SnSSe in Cm, #8, 2D sheet, 1-layer by rev-vdW-DF2 -> computed smallest direct gap 0.891 eV
β-Ga2O3 in C2/m by PBEsol -> heat of formation -1.93 eV per atom [experimental value: formation enthalpy = -1089.1 kJ/mol (monoclinic, 298 K)]
PdPt$_{3}$As$_{8}$ in R$\bar{3}$, #148 by PET-OMAD-S (machine-learned potential) -> S-wave velocity of the polycrystalline material 2.681 km/s, Debye temperature derived from elastic moduli 339.6 K
CdZnTeSe in Pmm2 by r²SCAN (remark: doubtful: it includes the strain energy of another functional's geometry) -> energy relative to the composition-weighted average of CdZnTe$_{2}$ and CdZnSe$_{2}$ in their P$\bar{4}$m2 forms 19.39 meV per atom
cubic Nb$_{3}$Sn, neutral V$_\text{Sn}$, Sn-rich environment, 32 atoms per supercell by PBEsol -> energy of formation 4.71 eV
KMnS$_{2}$ in C2/c, #15 by PBE -> computed energy band gap 0.18 eV
WMoSe4 in P-6m2, neutral Mo-on-Se antisite (next to 3 W), 24-atom cell by rev-vdW-DF2 -> computed energy gap between occupied and unoccupied states 0.000 eV
HfZrN2 in C2/m, O substituting for N (next to 2 Hf and 4 Zr), 25% O by PBE -> electronic density of states near the Fermi level (within about 0.4 eV) 0.344 states/eV per atom
HfSnSe$_{4}$ in C2/m, #12 by HSE06@PBE -> computed energy band gap 0.97 eV
In$_{2}$NP in P3m1, #156, (11$\bar{2}$0)-oriented surface, thickness t = 5.8 Å by PBE -> average nearest-neighbor distance ⟨d$_{NN}$⟩ 2.237 angstrom, film thickness (nucleus to nucleus) 4.719 angstrom, minimum interatomic distance 2.090 angstrom
NiFe, (101)-oriented film, ca. 10 Å thick, outermost iron exchanged for platinum by PBE -> WF 5.23 eV
PbCd$_{5}$SeS$_{4}$Te in Cm, #8 by PET-OMat-S+D3(BJ) (machine-learned potential) -> atomic volume 28.0 Å³ per atom
Li$_{3}$InGa in R3m, #160, (11$\bar{2}$0)-oriented surface, thickness t = 4.6 Å by PBEsol (remark: doubtful: it includes the strain energy of another functional's geometry) -> surface energy γ 0.68 J/m^2
Co$_{3}$Si in P6$_{3}$/mmc, #194, (0001)-oriented surface, thickness t = 7.8 Å by PBEsol -> WF 5.02 eV
ordered Cd$_{0.5}$Zn$_{0.5}$O in P3m1, #156 by SevenNet-0 (machine-learned potential) -> atomic volume 14.6 Å³ per atom
TaNbC2 in P-6m2, O substituting for C (next to 3 Nb and 2 Ta), 1 in 16 by SevenNet-l3i5 (machine-learned potential) -> substitution energy -1.63 eV
HgS in P6$_{3}$mc, #186, (10$\bar{1}$0)-oriented surface, thickness t = 7.2 Å by LDA (remark: doubtful: it includes the strain energy of another functional's geometry) -> surface energy γ 0.54 J/m^2
TiNbCN in P$\bar{6}$m2, #187, Mn$_\text{Ti}$ (next to 5 N), 16.7% Mn doping by HSE06 -> largest local magnetic moment (spin contribution) 3.526 Bohr magnetons
SrI2 in Pnma, Te substituting for I (3-fold site), 1 in 16 by LDA -> net spin magnetisation per cell 1 Bohr magnetons, largest local magnetic moment (spin contribution) 0.779 Bohr magnetons
MnAsPO$_{6}$ in P312, #149 by MACE-MPA-0 (machine-learned potential) -> S-wave velocity of the polycrystalline material 4.000 km/s, Debye temperature derived from elastic moduli 608.5 K
ordered Li$_{0.5}$Na$_{1.5}$O in Ibam, #72 by PBE -> atomic volume 15.2 Å³ per atom
NaLiTaNbO$_{6}$ in R3, #146 by PBE -> harmonic mean of the directional hole effective masses 2.551 m0, energy relative to the composition-weighted average of Li$_{2}$TaNbO$_{6}$ and Na$_{2}$TaNbO$_{6}$ in their R3 forms 16.21 meV per atom
calcite-type ScBO$_{3}$ in R$\bar{3}$c, #167 by PBE -> heat of formation -3.01 eV per atom
Ba2Li2CS in P-6m2, (11-20) surface, 6.2 Å film by PET-MAD-S 1.6 (machine-learned potential) -> surface energy γ 0.54 J/m^2